Computed values

binary-encounter-Bethe (BEB) theory on G0W0 levels//ωB97X-D3(BJ) run on gaseous Ru(OH)2, name: dihydroxoruthenium (remark: not checked against measurements) finished: Maxwellian-averaged ionization rate coefficient at an electron temperature of 2 eV = 3.5e-16 m³/s, Maxwellian-averaged ionization rate coefficient at an electron temperature of 3 eV = 2.6e-15 m³/s, Maxwellian-averaged ionization rate coefficient at an electron temperature of 5 eV = 1.6e-14 m³/s, Maxwellian-averaged ionization rate coefficient at an electron temperature of 10 eV = 7.5e-14 m³/s
binary-encounter-Bethe (BEB) theory on Hartree-Fock orbitals with an ωB97M-V threshold run on gaseous BMe2(CH2SiMe3), name: dimethyl(trimethylsilylmethyl)borane (remark: not checked against measurements) finished: Maxwellian-averaged ionization rate coefficient at an electron temperature of 2 eV = 3.5e-16 m³/s, Maxwellian-averaged ionization rate coefficient at an electron temperature of 3 eV = 3.4e-15 m³/s, Maxwellian-averaged ionization rate coefficient at an electron temperature of 5 eV = 2.5e-14 m³/s, Maxwellian-averaged ionization rate coefficient at an electron temperature of 10 eV = 1.5e-13 m³/s
binary-encounter-Bethe (BEB) theory on G0W0 levels//ωB97X-D3(BJ) run on gaseous In(OH2), name: aquaindium (remark: not checked against measurements) finished: Maxwellian-averaged ionization rate coefficient at an electron temperature of 2 eV = 4.2e-15 m³/s, Maxwellian-averaged ionization rate coefficient at an electron temperature of 3 eV = 1.3e-14 m³/s, Maxwellian-averaged ionization rate coefficient at an electron temperature of 5 eV = 3.7e-14 m³/s, Maxwellian-averaged ionization rate coefficient at an electron temperature of 10 eV = 1e-13 m³/s
binary-encounter-Bethe (BEB) theory on G0W0 levels//ωB97X-D3(BJ) run on gaseous MoOBr3, name: tribromooxomolybdenum (remark: not checked against measurements) finished: Maxwellian-averaged ionization rate coefficient at an electron temperature of 2 eV = 5.2e-16 m³/s, Maxwellian-averaged ionization rate coefficient at an electron temperature of 3 eV = 4.4e-15 m³/s, Maxwellian-averaged ionization rate coefficient at an electron temperature of 5 eV = 2.8e-14 m³/s, Maxwellian-averaged ionization rate coefficient at an electron temperature of 10 eV = 1.4e-13 m³/s